HoPS4 [I41/acd] / r²SCAN shifted to the HSE06 gap / refractive index at 589 nm (across c): 2.46 / refractive index at 589 nm (along c): 2.51
triclinic BaAuS6 [P-1, triclinic] / r²SCAN+rVV10 / net magnetic moment: 0.00 μB/atom
monoclinic LiNiUSe3 [P21/m, monoclinic] / r2SCAN / states at the Fermi level: 0.41 per eV per atom
orthorhombic Yb2CdSb2 [Cmc21, orthorhombic] / r²SCAN+rVV10 / absorption of a small sphere in water (400 to 700 nm): 6.3 μm²/μm³ / absorption of a small sphere in water (700 to 1350 nm): 4.8 μm²/μm³